Ba2NiSi3 (barium nickel silicide) (P-62m), (11-20) face, spin-paired calculation | DFT (r2SCAN) (remark: perhaps lowered by a distortion) | surface energy: 0.8 J/m2
(001)-oriented marcasite-type osmium diphosphide surface | DFT (r2SCAN) | surface energy: 2.1 J/m2
(110)-oriented half-Heusler YbPdBi surface | r2SCAN+rVV10 | surface energy: 1.1 J/m2
YAuPb (F-43m), (111) surface | DFT (r2SCAN) | surface energy: 1.1 J/m2
HfOS (hafnium oxysulfide) (P2_13), (211) face | DFT (r2SCAN) | surface energy: 1.2 J/m2
MoP2 (Cmc21), (010) surface | DFT (r2SCAN) | surface energy: 1.4 J/m2
CsN3 (cesium azide) (Pnma), (011) face | r2SCAN+rVV10 | surface energy: 0.1 J/m2
(0001)-oriented CdI2-type magnesium iodide surface | r2SCAN+rVV10 | surface energy: 0.1 J/m2
(110)-oriented Sc3BBi surface (Pm-3m) | r2SCAN+rVV10 | surface energy: 1.7 J/m2
La2RuPt (Pm-3m), (110) surface | DFT (r2SCAN) | surface energy: 0.8 J/m2
ScCu2Al (Fm-3m), (331) surface | DFT (PBE) | surface energy: 1.5 J/m2
BaAu (P-6m2), (10-10) surface | DFT (PBE) | surface energy: 0.4 J/m2
Ba4Pd5P3 (barium palladium phosphide) (P1), (001) face | DFT (r2SCAN) | surface energy: 0.7 J/m2
AcAgO2 (R-3m), (01-12) surface | DFT (r2SCAN) | surface energy: 0.6 J/m2
K4Au7Ge2 (potassium gold germanide) (R-3m), (0001) face | DFT (PBE) | surface energy: 0.3 J/m2
LiMgPO4 (lithium magnesium phosphate) (Cmcm), (001) face | DFT (r2SCAN) | surface energy: 1.1 J/m2
NaMgCl3 (R-3), (01-12) surface | r2SCAN+rVV10 | surface energy: 0.3 J/m2
Si4BC4P (P3m1), (0001) surface | DFT (r2SCAN) (remark: may be polar) | surface energy: 3.3 J/m2
LaAuAs2 (lanthanum gold arsenide) (Pnma), (210) face | r2SCAN+rVV10 (remark: perhaps lowered by a distortion) | surface energy: 1.0 J/m2
Ti-Ir compound TiIr (Cmcm), (111) face | DFT (PBE) | surface energy: 1.9 J/m2
Mg-Au compound MgAu9 (P2/m), (100) face | DFT (r2SCAN) | surface energy: 1.0 J/m2
YAsTe (Cmcm), (010) surface | DFT (PBE) | surface energy: 0.0 J/m2
LiPt2Sn (Fm-3m), (331) surface | DFT (PBE) | surface energy: 0.8 J/m2
(0001)-oriented 2H-molybdenum(IV) sulfide surface | r2SCAN+D4 | surface energy: 0.1 J/m2